formula  case  method  remark  binding energy referenced to a single H atom in vacuum (p-type limit with E$_F$ at the Si VBM, positive for exothermic binding) [eV]
phosphorus substituting for silicon with added hydrogen close to the interface between SiO$_2$ and Si(001)  3.7 Å into the Si from interface 1  HISS  one site in one model; its depth differs with its charge; not checked against measurements  1.36